DFT results

Task: estimate the HSE06 result for trigonal Fr3KO6Se2 (P-3m1, No. 164).
Answer: calculated Eg (direct) 5.43 eV, calculated Eg^SOC 5.36 eV and calculated minimum vertical band gap in the presence of SOC 5.40 eV

Task: estimate the r2SCAN+U+rVV10 result for orthorhombic Cl3CrTl (Pnma, No. 62).
Answer: Vzz at the Tl nucleus -4.16 ×10²¹ V/m², EFG asymmetry parameter η at the Tl site 0.12, Vzz at the Cr nucleus 8.73 ×10²¹ V/m², EFG asymmetry parameter η at the Cr site 0.07, magnitude of the Cr quadrupole coupling constant 31.6 MHz and highest ν_NQR(Cr) 15.8 MHz

Q: What does r2SCAN give for LiBa3Pu2O9 (Cm)?
A: The V/N is 15 Å3/atom.

Q: What does r2SCAN give for YPd4Ge (Pmma)?
A: The ħω_p (intraband, unscreened) is 3.41 eV, the lowest unscreened intraband plasma energy over electric-field directions is 2.33 eV, the first (lowest) plasmon energy is 12.36 eV, the −ε′/ε″ (633 nm) is 0.13, the solar absorptivity of the opaque material is 40 % and the visible light transmittance of a 10 nm film is 21 %.

Task: estimate the r2SCAN result for orthorhombic C2CoDy (Amm2, No. 38).
Answer: Dy 5d electron count per atom (filled states) 2.0, occupied Dy 5d band centre relative to EF -3.92 eV, Co 3d electron count per atom (filled states) 7.8, occupied Co 3d band centre relative to EF -1.85 eV, C 2p electron count per atom (filled states) 3.3 and occupied C 2p band centre relative to EF -5.17 eV

Q: What does r2SCAN give for tetragonal Ge4Ir3Y2Zn (P-4m2, No. 115)?
A: The V/N is 18 Å3/atom.

Task: estimate the r2SCAN result for orthorhombic Ge2NiTb (Cmcm, No. 63).
Answer: Tb 5d electron count per atom (filled states) 2.2, occupied Tb 5d band centre relative to EF -2.90 eV, Ni 3d electron count per atom (filled states) 8.9, occupied Ni 3d band centre relative to EF -2.43 eV, Ge 4s electron count per atom (filled states) 1.4 and occupied Ge 4s band centre relative to EF -9.28 eV

Task: estimate the r2SCAN+rVV10 result for hexagonal CaHIS (P63mc, No. 186).
Answer: energy separation ΔE to the next valence band 0.00 eV

Task: estimate the r2SCAN+rVV10 result for trigonal MoS2Se4W2 (P3m1, No. 156).
Answer: W 5d electron count per atom (filled states) 4.9, normalized first moment of the occupied W 5d projected density of states about the VBM -3.49 eV, Mo 4d electron count per atom (filled states) 5.2, normalized first moment of the occupied Mo 4d projected density of states about the VBM -2.93 eV, Se 4p electron count per atom (filled states) 4.2 and normalized first moment of the occupied Se 4p projected density of states about the VBM -3.50 eV

Task: estimate the r2SCAN result for tetragonal Ag2Sn2Sr (I4/mmm, No. 139).
Answer: calculated Eg^SOC 0.00 eV

Q: What does r2SCAN shifted to the HSE06 gap give for monoclinic AgBaO3Y (P21/m, No. 11)?
A: The refractive index extrapolated to infinite wavelength is 2.03, the electronic part of the relative permittivity (εel) is 4.12, the n(589 nm) is 2.10, the optical birefringence (λ → ∞) is 0.074, the optical birefringence at 589 nm is 0.101 and the Abbe number (νd) is 18.

Q: What does HSE06 give for rhombohedral F6K2NaV (R-3m, No. 166)?
A: The maximum absolute site-projected moment within V spheres is 1.54 μB.